Formula; Symmetry; Theory; Stiffness matrix element C44 [GPa]; Stiffness matrix element C55 [GPa]; Stiffness matrix element C66 [GPa]; Stiffness matrix element C15 [GPa]; Stiffness matrix element C25 [GPa]; Stiffness matrix element C35 [GPa]
O₁₁PbV₆; Cc, #9; r²SCAN+U; 81.9; 89.2; 65.8; -2.1; 4.0; -1.9